Computed values

triclinic PbC12N4H10Cl2 (P-1)
functional: r2SCAN with spin–orbit coupling
Seebeck coefficient along the most conductive principal axis at 900 K without doping: -622 μV K⁻¹
intrinsic thermopower along the second most conductive direction at 900 K: 444 μV K⁻¹
undoped Seebeck coefficient along the third-best conducting direction at 900 K: 275 μV K⁻¹

orthorhombic Ba3SrSn2 (Ibam)
functional: r2SCAN with spin–orbit coupling
remark: The undoped crystal's own electrons and holes change the coefficient by 10 μV/K or more up to 10¹⁸ per cm³ at 300 K, up to 10¹⁹ at 600 K and up to 10²⁰ at 900 K, and the second set's often at heavier doping and lower temperature too. Those values hang on the gap, and on giving electrons and holes the same relaxation time. r2SCAN usually makes a gap too narrow
thermoelectric power of the undoped crystal at 900 K: 9 μV K⁻¹